First-principles data

NaIrO3 (space group Cmcm), (011) surface | DFT-r2SCAN | workfunction 5.52 eV
Fe3Co4Ga intermetallic (space group R-3m, rhombohedral), (12-38)-oriented surface | DFT-r2SCAN | workfunction 4.25 eV
Sc2CuGa8 intermetallic (space group P4/mmm, tetragonal), (001)-oriented surface | DFT-r2SCAN | workfunction 4.48 eV
PaPt3 (space group P63/mmc), (10-10) surface | DFT-r2SCAN | workfunction 4.66 eV
Ca4RhIn intermetallic (space group P-1, triclinic), (100)-oriented surface | DFT-r2SCAN | workfunction 3.05 eV
scandium nickel iridium silicide (ScNiIrSi3) (space group I4/mmm, tetragonal), (114)-oriented surface, non-spin-polarized | DFT-r2SCAN | workfunction 4.56 eV
Fe5Pt intermetallic (space group Cmmm, orthorhombic), (041)-oriented surface | DFT-r2SCAN | workfunction 4.13 eV
titanium telluride (Ti5Te4) (space group I4/m, tetragonal), (310)-oriented surface | DFT-PBEsol | workfunction 3.72 eV